Relaxed structures from a DFT study of an O vacancy near the interface of amorphous Al2O3 on ZnO(11-20)

They can include metastable forms and reference structures, such as a clean host or a free molecule. Learned potentials proposed many of the starting structures, and made any amorphous part.

A periodic cell (Al50O138Zn64), relaxed in r2SCAN:
252
Lattice="11.2082 0 0 0 10.4233 0 0 0 24.4161" pbc="T T T"
Zn 7.523 2.654 0.278
O 3.91 7.126 0.532
O 9.631 1.688 0.625
O 7.531 4.601 0.638
O 7.552 10.028 0.585
Zn 9.539 10.158 0.602
Zn 3.802 5.129 0.658
O 1.968 9.801 0.738
Zn 1.857 2.588 0.818
O 1.853 4.59 0.787
Zn 1.978 7.898 0.791
O 3.767 2.034 0.866
O 9.46 7.245 0.876
Zn 7.634 7.927 0.861
Zn 3.716 0.032 0.952
Zn 9.277 5.224 0.987
O 6.727 2.072 2.155
Zn 6.636 5.182 2.223
Zn 6.726 0.119 2.298
Zn 10.348 2.498 2.258
O 4.735 4.623 2.292
Zn 4.826 7.781 2.265
O 10.393 9.737 2.321
O 4.884 9.769 2.314
Zn 1.034 10.377 2.323
O 1.03 1.935 2.403
Zn 4.886 2.663 2.398
O 10.409 4.491 2.37
O 1.131 7.155 2.43
O 6.674 7.172 2.361
Zn 1.027 5.206 2.506
Zn 10.491 7.791 2.45
Zn 7.616 2.609 3.832
O 3.921 1.943 3.94
O 9.465 1.939 3.91
O 7.586 4.578 3.881
O 3.92 7.184 3.905
O 2.055 9.784 3.925
O 7.622 9.77 3.867
Zn 3.925 10.387 3.946
Zn 9.483 10.392 3.927
Zn 2.05 2.551 3.968
O 2.045 4.525 4.002
Zn 3.887 5.212 3.964
Zn 9.455 5.15 3.993
O 9.486 7.124 3.992
Zn 2.065 7.821 4.018
Zn 7.628 7.789 3.961
O 6.724 1.945 5.48
Zn 4.864 2.578 5.548
Zn 10.45 2.553 5.492
Zn 6.704 5.18 5.52
Zn 4.856 7.78 5.541
O 10.464 9.738 5.505
O 4.877 9.752 5.529
Zn 1.115 10.38 5.539
Zn 6.734 10.392 5.514
O 1.105 1.929 5.571
O 10.455 4.526 5.559
O 4.838 4.553 5.553
Zn 1.106 5.164 5.612
O 1.118 7.138 5.601
O 6.715 7.153 5.581
Zn 10.459 7.764 5.571
O 9.533 1.916 7.125
Zn 2.076 2.562 7.145
Zn 7.671 2.554 7.088
O 7.66 4.53 7.123
O 2.089 9.741 7.126
O 7.688 9.747 7.122
Zn 3.948 10.382 7.131
Zn 9.55 10.368 7.114
O 3.94 1.936 7.166
O 2.067 4.533 7.21
Zn 9.525 5.15 7.168
Zn 3.926 5.173 7.18
O 3.94 7.147 7.177
O 9.529 7.122 7.189
Zn 2.074 7.77 7.191
Zn 7.672 7.774 7.171
O 6.772 1.925 8.749
Zn 4.922 2.587 8.727
Zn 10.502 2.559 8.675
Zn 6.726 5.184 8.705
Zn 10.503 7.744 8.745
O 4.924 9.749 8.726
O 10.522 9.718 8.725
Zn 1.169 10.383 8.719
Zn 6.779 10.375 8.734
O 1.157 1.935 8.797
O 10.49 4.526 8.791
O 4.865 4.558 8.817
Zn 1.15 5.157 8.821
O 1.16 7.133 8.847
O 6.77 7.157 8.84
Zn 4.903 7.78 8.758
Zn 4.018 0.002 10.299
O 9.566 1.914 10.339
Zn 2.201 2.611 10.286
Zn 7.699 2.58 10.314
O 7.656 4.551 10.324
O 2.171 9.73 10.286
Zn 9.577 10.37 10.262
O 4.05 1.984 10.402
Zn 9.526 5.131 10.364
Zn 3.971 5.178 10.44
O 9.558 7.117 10.421
O 4.058 7.153 10.447
Zn 2.203 7.764 10.352
Zn 7.704 7.791 10.409
O 7.724 9.758 10.387
O 2.084 4.578 10.475
Zn 10.682 2.56 11.742
Zn 10.627 7.749 11.848
Zn 6.779 5.187 11.947
O 4.987 9.787 11.916
Zn 1.375 10.319 11.938
O 1.292 1.873 11.974
O 10.519 4.49 12.025
O 10.649 9.751 11.956
Zn 6.846 10.357 12.035
O 6.835 1.969 12.084
Zn 4.914 2.617 12.052
Zn 4.939 7.781 12.077
O 4.908 4.626 12.171
Zn 1.216 5.169 12.158
O 1.278 7.216 12.162
O 6.862 7.171 12.314
O 8.034 4.35 13.16
O 2.686 9.512 13.207
O 3.73 1.662 13.349
O 9.355 1.688 13.33
O 8.233 9.424 13.273
Al 9.721 10.331 13.34
Al 2.16 2.458 13.445
Al 7.793 2.63 13.444
O 2.497 4.208 13.384
O 3.762 6.883 13.443
Al 2.279 7.855 13.524
Al 4.208 10.384 13.467
Al 9.728 4.912 13.604
O 9.544 6.88 13.56
Al 7.91 7.722 13.63
Al 3.99 5.115 13.713
O 0.272 5.466 14.276
O 0.716 2.816 14.392
O 5.583 10.037 14.447
O 10.901 0.225 14.606
Al 10.447 2.044 14.803
Al 10.953 7.011 14.844
O 1.063 8.202 14.842
O 6.972 1.989 14.878
O 4.902 4.155 14.894
O 9.551 3.737 14.979
Al 1.322 4.362 15.346
O 7.505 7.555 15.37
Al 6.809 0.247 15.458
O 2.832 5.565 15.639
Al 0.872 9.86 15.697
O 2.27 0.399 15.788
O 8.532 10.081 15.866
Al 6.142 3.187 15.958
O 2.335 3.121 16.242
Al 3.78 4.092 16.333
O 6.875 4.87 16.252
O 10.105 7.264 16.272
Al 6.383 6.57 16.412
O 4.977 7.66 16.388
Al 8.767 8.328 16.425
O 10.124 1.974 16.558
Al 9.865 3.736 16.725
O 0.152 4.68 16.748
Al 3.054 1.496 16.943
O 4.642 2.552 16.852
Al 3.479 6.685 17.03
O 6.274 0.052 17.125
Al 9.54 0.441 17.171
O 11.002 9.806 17.214
O 7.21 2.748 17.393
O 4.478 5.265 17.562
O 1.746 6.753 17.718
Al 4.974 9.092 17.693
O 3.835 10.414 17.87
Al 7.333 4.576 17.97
Al 0.288 5.839 18.115
O 7.102 6.554 18.059
O 8.805 8.698 18.119
O 9.108 4.424 18.175
Al 6.959 1.254 18.28
O 3.837 7.842 18.468
O 8.644 0.794 18.634
O 2.105 1.533 18.563
Al 10.831 8.927 18.814
O 2.751 4.083 19.047
Al 7.498 7.985 19.036
O 10.663 7.14 19.112
Al 2.727 0.022 19.23
Al 4.462 4.467 19.159
Al 2.288 7.616 19.174
O 6.086 9.052 19.198
Al 1.3 2.955 19.262
O 6.215 4.128 19.305
O 1.472 9.16 19.268
O 10.824 2.286 19.433
O 0.337 4.601 19.379
Al 9.906 3.861 19.76
O 6.23 1.43 19.966
Al 9.631 1.196 20.178
O 10.277 9.861 20.232
O 8.589 2.717 20.349
O 2.105 6.559 20.495
Al 5.666 10.205 20.502
Al 6.928 3.086 20.598
O 8.101 7.582 20.606
Al 9.773 6.849 20.681
O 3.856 10.211 20.672
Al 2.354 4.735 20.805
O 4.191 4.7 20.9
O 1.697 3.01 21.014
O 9.473 5.132 20.961
O 11.001 7.573 21.769
O 6.868 4.337 21.869
O 6.624 9.589 21.857
O 1.348 0.077 22.031
O 10.115 1.101 22.013
Al 10.841 9.841 21.97
Al 5.293 5.034 22.212
O 5.445 6.79 22.198
Al 1.57 7.055 22.168
Al 7.088 7.709 22.203
Al 1.608 1.869 22.288
O 1.836 5.253 22.449
Al 3.105 10.041 22.371
O 2.913 8.205 22.539
Al 8.641 4.871 22.589
O 3.278 1.499 22.746
O 8.467 6.715 22.862
O 8.769 3.211 23.121
Al 10.103 2.193 23.419
Al 4.557 7.875 23.439
O 10.12 9.157 23.45
O 6.102 1.523 23.609
O 0.652 2.64 23.577
O 4.606 4.108 23.563
O 10.291 5.252 23.639
Al 10.185 7.312 23.593
O 4.497 9.749 23.578
Al 6.341 10.118 23.621
Al 4.531 2.331 23.696
Al 0.828 5.096 23.847
O 0.834 6.976 23.937
O 6.372 8.203 23.853

A periodic cell (Al50O138Zn64, charge +1, net moment 1 μB), relaxed in r2SCAN:
252
Lattice="11.2082 0 0 0 10.4233 0 0 0 24.4161" pbc="T T T"
Zn 7.538 2.712 0.259
O 3.922 7.179 0.518
O 9.667 1.759 0.565
O 7.552 4.643 0.642
Zn 3.813 5.182 0.632
O 7.562 10.082 0.594
Zn 9.554 10.223 0.588
O 1.857 4.634 0.747
Zn 1.868 2.642 0.796
O 9.465 7.304 0.84
Zn 1.974 7.928 0.775
O 1.983 9.836 0.754
O 3.782 2.095 0.853
Zn 7.633 7.973 0.852
Zn 3.725 0.09 0.961
Zn 9.301 5.28 0.961
O 6.731 2.106 2.16
Zn 10.343 2.531 2.244
Zn 6.645 5.213 2.224
Zn 6.729 0.151 2.313
O 4.736 4.662 2.277
Zn 4.823 7.814 2.265
O 4.882 9.805 2.327
O 10.383 9.783 2.325
Zn 1.034 10.406 2.33
O 1.032 1.97 2.369
Zn 4.889 2.699 2.401
O 10.407 4.528 2.36
O 1.12 7.191 2.422
O 6.678 7.208 2.357
Zn 10.477 7.83 2.443
Zn 1.032 5.24 2.471
Zn 7.616 2.63 3.84
O 3.908 1.965 3.932
O 9.47 1.962 3.906
O 7.583 4.601 3.891
O 3.909 7.205 3.905
O 7.615 9.79 3.887
Zn 2.031 2.569 3.961
O 2.029 4.548 3.99
Zn 3.878 5.23 3.953
Zn 9.458 5.17 3.992
O 9.485 7.149 3.997
Zn 2.046 7.836 4.022
Zn 7.619 7.805 3.973
O 2.033 9.805 3.951
Zn 3.908 10.404 3.955
Zn 9.48 10.409 3.95
O 6.713 1.95 5.485
Zn 4.848 2.58 5.548
Zn 10.432 2.556 5.514
O 4.823 4.559 5.549
Zn 6.694 5.184 5.531
O 4.85 9.758 5.547
Zn 6.715 10.393 5.533
O 1.092 1.937 5.571
O 10.436 4.534 5.576
Zn 1.093 5.167 5.61
O 1.1 7.145 5.612
O 6.702 7.16 5.596
Zn 4.838 7.784 5.551
Zn 10.437 7.769 5.6
O 10.433 9.748 5.553
Zn 1.089 10.384 5.569
Zn 7.658 2.543 7.1
O 7.644 4.521 7.138
O 7.653 9.733 7.147
Zn 3.905 10.369 7.147
O 3.916 1.925 7.16
O 9.522 1.907 7.154
Zn 2.049 2.549 7.165
O 2.042 4.525 7.219
Zn 9.514 5.139 7.198
Zn 3.906 5.159 7.178
O 3.914 7.136 7.186
O 9.513 7.117 7.229
Zn 2.043 7.758 7.218
Zn 7.648 7.759 7.203
O 2.039 9.734 7.176
Zn 9.519 10.351 7.184
O 6.748 1.893 8.747
Zn 4.893 2.547 8.734
Zn 10.478 2.523 8.732
Zn 6.717 5.149 8.734
O 4.862 9.72 8.75
O 1.137 1.908 8.814
O 4.85 4.524 8.81
O 10.463 4.499 8.827
Zn 1.125 5.126 8.839
Zn 4.872 7.748 8.781
Zn 10.462 7.72 8.817
O 10.453 9.697 8.821
Zn 6.727 10.338 8.762
Zn 1.106 10.351 8.78
O 1.125 7.106 8.87
O 6.743 7.124 8.874
Zn 7.704 2.506 10.311
O 7.659 4.484 10.336
Zn 3.912 10.36 10.32
O 4.005 1.922 10.385
O 9.572 1.863 10.393
Zn 2.146 2.543 10.352
Zn 3.933 5.124 10.421
Zn 9.531 5.071 10.438
O 3.997 7.1 10.45
Zn 2.137 7.731 10.405
O 2.055 9.697 10.38
O 7.668 9.707 10.393
Zn 9.539 10.303 10.43
O 2.053 4.524 10.491
O 9.534 7.065 10.501
Zn 7.678 7.742 10.462
Zn 10.641 2.444 11.882
O 4.902 9.699 11.906
O 1.286 1.817 12.037
O 6.818 1.89 12.048
Zn 4.896 2.501 12.032
Zn 6.788 5.083 11.97
Zn 10.538 7.737 11.978
O 10.499 4.413 12.094
O 4.902 4.523 12.128
Zn 4.901 7.704 12.084
O 10.502 9.703 12.149
Zn 6.775 10.246 12.067
Zn 1.22 10.254 12.068
Zn 1.184 5.094 12.182
O 1.205 7.145 12.188
O 6.812 7.04 12.333
O 8.044 4.276 13.216
O 8.125 9.237 13.19
O 2.619 9.424 13.255
O 3.722 1.593 13.352
O 9.309 1.62 13.386
Al 7.757 2.557 13.42
O 2.485 4.159 13.423
O 3.704 6.794 13.431
Al 2.158 2.39 13.547
Al 2.214 7.761 13.548
Al 4.148 10.302 13.476
Al 4.011 5.04 13.634
Al 9.739 4.8 13.709
O 9.539 6.82 13.713
Al 7.842 7.582 13.691
Al 9.514 10.219 13.678
O 0.272 5.386 14.34
O 0.653 2.764 14.393
O 5.581 9.994 14.383
O 11.009 0.179 14.583
O 6.818 2.012 14.8
Al 10.424 1.932 14.864
O 4.939 4.268 14.924
O 1.01 8.104 14.906
Al 10.934 6.895 14.964
O 9.571 3.66 15.112
Al 1.351 4.278 15.327
Al 6.818 0.256 15.352
O 7.475 7.257 15.393
O 8.589 10.336 15.439
Al 0.934 9.822 15.692
O 2.382 0.302 15.784
O 2.762 5.546 15.755
Al 6.137 3.183 15.947
O 2.502 3.004 15.964
Al 3.789 4.148 16.345
O 4.916 7.713 16.313
O 6.903 4.797 16.392
Al 6.152 6.42 16.517
O 10.197 6.715 16.527
O 10.164 1.769 16.62
Al 10.049 3.524 16.822
Al 8.605 7.382 16.776
Al 3.125 1.495 16.884
O 0.361 4.431 16.869
O 4.686 2.674 16.955
Al 3.427 6.764 16.997
O 6.342 10.418 17.024
Al 9.435 0.112 17.067
O 11.084 9.69 17.179
O 7.27 2.57 17.325
O 4.636 5.435 17.489
Al 5.01 9.139 17.619
O 1.726 6.892 17.725
O 8.741 8.842 17.73
O 3.939 0.085 17.883
Al 7.473 4.214 17.941
O 7.279 6.833 17.918
Al 0.223 5.934 17.99
O 9.208 4.399 18.135
Al 6.982 1.134 18.276
O 3.915 7.888 18.45
O 2.151 1.618 18.474
O 8.666 0.71 18.624
O 2.82 4.201 18.84
Al 11.1 9.024 18.843
Al 7.579 8.287 18.973
Al 1.351 3.08 19.123
Al 4.544 4.518 19.067
O 10.636 7.288 19.082
Al 2.823 0.163 19.23
O 6.293 4.139 19.246
Al 2.386 7.692 19.178
O 6.117 9.231 19.177
O 1.627 9.261 19.304
O 10.878 2.412 19.361
O 0.404 4.77 19.395
Al 9.987 3.968 19.77
O 6.275 1.49 19.961
Al 9.691 1.268 20.072
O 10.389 9.948 20.174
O 8.637 2.794 20.261
O 2.175 6.66 20.494
O 8.145 7.778 20.528
Al 5.677 10.309 20.534
Al 6.978 3.123 20.596
Al 2.355 4.841 20.701
Al 9.781 6.974 20.659
O 3.886 10.328 20.694
O 4.214 4.766 20.792
O 1.804 3.08 20.874
O 9.467 5.244 20.91
O 11.035 7.656 21.745
O 6.871 4.414 21.82
O 10.128 1.187 21.94
O 6.639 9.67 21.864
Al 10.873 9.939 21.948
O 1.367 0.197 22.023
Al 5.286 5.11 22.142
Al 1.648 2.002 22.21
O 5.45 6.871 22.154
Al 1.592 7.113 22.163
Al 7.093 7.808 22.163
O 1.833 5.293 22.376
Al 3.107 10.133 22.387
Al 8.65 4.958 22.544
O 2.917 8.292 22.541
O 3.289 1.599 22.738
O 8.486 6.813 22.778
O 8.761 3.284 23.054
Al 10.107 2.277 23.35
Al 4.565 7.945 23.427
O 10.155 9.238 23.428
O 0.656 2.812 23.474
O 4.611 4.188 23.51
O 6.121 1.594 23.604
O 10.282 5.319 23.593
Al 10.216 7.382 23.564
O 4.508 9.827 23.583
Al 6.352 10.184 23.633
Al 4.551 2.412 23.686
Al 0.825 5.071 23.771
O 6.381 8.262 23.835
O 0.851 6.996 23.911

A periodic cell (Al50O138Zn64, charge +1, net moment 1 μB), relaxed in r2SCAN:
252
Lattice="11.2082 0 0 0 10.4233 0 0 0 24.4161" pbc="T T T"
Zn 7.516 2.644 0.275
O 3.911 7.118 0.535
O 9.631 1.678 0.627
O 7.551 10.013 0.594
Zn 9.539 10.147 0.597
O 7.53 4.576 0.674
Zn 3.804 5.12 0.653
Zn 1.852 2.576 0.814
O 1.853 4.581 0.788
Zn 1.976 7.888 0.784
O 1.97 9.79 0.756
Zn 3.72 0.024 0.943
O 3.763 2.027 0.87
O 9.458 7.23 0.876
Zn 7.633 7.907 0.855
Zn 9.279 5.207 0.972
O 6.719 2.058 2.174
Zn 6.63 5.177 2.236
Zn 6.723 0.106 2.297
Zn 10.341 2.493 2.253
O 4.728 4.618 2.3
Zn 4.821 7.775 2.258
O 10.389 9.73 2.328
O 4.878 9.763 2.322
Zn 1.029 10.374 2.325
O 1.025 1.931 2.408
Zn 4.88 2.656 2.394
O 10.407 4.486 2.376
O 1.128 7.148 2.434
O 6.67 7.168 2.369
Zn 10.487 7.783 2.442
Zn 1.026 5.199 2.497
Zn 7.612 2.608 3.833
O 3.916 1.946 3.949
O 9.463 1.94 3.917
O 7.583 4.576 3.901
O 3.917 7.185 3.911
O 2.05 9.785 3.937
O 7.618 9.77 3.882
Zn 3.92 10.389 3.941
Zn 9.48 10.393 3.922
Zn 2.044 2.553 3.963
O 2.039 4.527 4.009
Zn 3.881 5.213 3.962
Zn 9.452 5.152 3.985
O 9.483 7.126 3.998
Zn 2.061 7.822 4.011
Zn 7.625 7.79 3.959
O 6.721 1.953 5.495
Zn 4.861 2.587 5.545
Zn 10.447 2.562 5.488
Zn 6.698 5.189 5.523
Zn 4.853 7.79 5.535
O 10.459 9.746 5.514
O 4.871 9.761 5.535
Zn 1.109 10.39 5.537
Zn 6.729 10.4 5.516
O 1.101 1.938 5.579
O 10.45 4.535 5.565
O 4.833 4.562 5.562
Zn 1.1 5.173 5.607
O 1.114 7.147 5.607
O 6.712 7.162 5.591
Zn 10.456 7.773 5.566
O 9.531 1.931 7.131
Zn 2.075 2.577 7.143
Zn 7.67 2.569 7.091
O 7.655 4.544 7.133
O 2.083 9.756 7.132
O 7.683 9.762 7.133
Zn 3.942 10.398 7.128
Zn 9.543 10.384 7.113
O 3.938 1.951 7.173
O 2.062 4.548 7.212
Zn 3.92 5.187 7.18
Zn 9.519 5.165 7.164
O 9.526 7.138 7.193
O 3.938 7.161 7.18
Zn 2.073 7.786 7.187
Zn 7.67 7.79 7.171
Zn 4.922 2.603 8.729
Zn 10.502 2.577 8.677
Zn 6.721 5.202 8.708
Zn 10.502 7.762 8.743
O 10.516 9.736 8.728
O 4.919 9.767 8.725
Zn 1.163 10.401 8.719
Zn 6.772 10.393 8.742
O 6.772 1.942 8.756
O 1.156 1.953 8.799
O 10.485 4.544 8.79
O 4.861 4.574 8.819
Zn 1.145 5.173 8.817
O 1.156 7.15 8.846
O 6.769 7.175 8.845
Zn 4.902 7.798 8.756
Zn 4.013 0.02 10.299
O 9.569 1.929 10.337
Zn 2.201 2.624 10.291
Zn 7.698 2.593 10.323
O 7.653 4.566 10.321
Zn 2.204 7.779 10.349
O 2.168 9.744 10.279
Zn 9.57 10.385 10.267
O 4.051 2.002 10.402
Zn 9.522 5.143 10.365
Zn 3.967 5.188 10.447
O 9.556 7.132 10.415
O 4.056 7.163 10.438
Zn 7.702 7.811 10.414
O 7.719 9.777 10.393
O 2.081 4.591 10.464
Zn 10.68 2.562 11.755
Zn 10.622 7.751 11.853
O 4.985 9.789 11.898
O 10.651 9.755 11.944
Zn 1.375 10.323 11.94
O 1.292 1.875 11.966
O 10.521 4.496 12.01
Zn 6.775 5.191 11.953
O 6.837 1.981 12.082
Zn 4.915 2.631 12.064
O 1.276 7.223 12.144
Zn 4.936 7.787 12.073
Zn 6.841 10.363 12.061
O 4.907 4.639 12.167
Zn 1.219 5.171 12.16
O 6.866 7.18 12.295
O 8.042 4.357 13.145
O 2.691 9.511 13.188
O 3.731 1.658 13.335
O 9.361 1.689 13.315
O 8.245 9.418 13.251
Al 9.727 10.332 13.337
Al 2.163 2.457 13.444
Al 7.802 2.639 13.446
O 2.505 4.203 13.353
O 3.759 6.888 13.425
O 9.552 6.885 13.541
Al 2.277 7.857 13.513
Al 4.212 10.384 13.458
Al 9.736 4.914 13.597
Al 7.913 7.722 13.621
Al 3.98 5.122 13.726
O 0.278 5.468 14.259
O 0.713 2.823 14.375
O 5.613 10.042 14.406
O 10.912 0.228 14.592
Al 10.451 2.042 14.799
Al 10.958 7.011 14.839
O 1.063 8.204 14.826
O 6.98 1.99 14.871
O 4.907 4.145 14.88
O 9.55 3.733 14.966
Al 1.319 4.36 15.345
O 7.506 7.553 15.354
Al 6.816 0.247 15.453
O 2.844 5.558 15.607
Al 0.877 9.862 15.693
O 2.28 0.399 15.761
O 8.539 10.081 15.849
Al 6.145 3.181 15.955
O 2.334 3.117 16.225
O 6.877 4.866 16.243
Al 3.784 4.08 16.322
O 10.1 7.263 16.257
Al 6.388 6.566 16.404
O 4.979 7.654 16.374
Al 8.765 8.327 16.417
O 10.125 1.972 16.549
Al 9.861 3.735 16.717
O 0.147 4.685 16.732
O 4.642 2.54 16.835
Al 3.058 1.487 16.934
Al 3.488 6.678 17.021
O 6.275 0.045 17.112
Al 9.543 0.437 17.168
O 11.008 9.805 17.205
O 7.208 2.742 17.387
O 4.476 5.253 17.549
O 1.756 6.742 17.703
Al 4.978 9.083 17.69
O 3.833 10.401 17.857
Al 7.334 4.574 17.964
O 7.106 6.554 18.048
Al 0.296 5.833 18.11
O 8.807 8.7 18.109
O 9.108 4.418 18.167
Al 6.959 1.246 18.275
O 3.847 7.827 18.462
O 8.644 0.791 18.629
O 2.108 1.526 18.55
Al 10.844 8.925 18.809
O 2.754 4.074 19.043
Al 7.504 7.983 19.031
O 10.67 7.137 19.1
Al 2.731 0.016 19.222
Al 4.463 4.462 19.154
Al 2.296 7.605 19.167
O 6.092 9.051 19.193
Al 1.303 2.945 19.258
O 6.217 4.126 19.298
O 1.48 9.151 19.258
O 10.826 2.276 19.428
O 0.339 4.589 19.365
Al 9.909 3.851 19.751
O 6.231 1.425 19.96
Al 9.633 1.189 20.176
O 10.283 9.855 20.227
O 8.592 2.713 20.348
O 2.104 6.548 20.487
Al 5.67 10.2 20.5
Al 6.929 3.08 20.588
O 8.106 7.577 20.602
Al 9.78 6.845 20.667
O 3.858 10.206 20.666
Al 2.359 4.725 20.802
O 4.195 4.69 20.896
O 9.48 5.128 20.949
O 1.698 3.002 21.011
O 11.002 7.565 21.765
O 6.871 4.329 21.864
O 6.624 9.582 21.858
O 1.349 0.068 22.031
O 10.113 1.092 22.013
Al 10.841 9.832 21.968
Al 5.296 5.025 22.209
O 5.446 6.781 22.198
Al 1.572 7.046 22.162
Al 7.089 7.7 22.199
Al 1.609 1.86 22.285
O 1.844 5.245 22.447
Al 3.107 10.033 22.364
O 2.914 8.196 22.538
Al 8.645 4.863 22.569
O 3.279 1.491 22.747
O 8.463 6.701 22.863
O 8.77 3.211 23.129
Al 10.101 2.185 23.418
Al 4.557 7.866 23.436
O 10.121 9.145 23.45
O 6.102 1.512 23.625
O 0.653 2.633 23.577
O 4.611 4.1 23.565
O 10.295 5.245 23.633
Al 10.185 7.299 23.588
O 4.496 9.741 23.58
Al 6.342 10.106 23.623
Al 4.531 2.323 23.698
Al 0.832 5.086 23.841
O 0.835 6.966 23.935
O 6.371 8.194 23.853
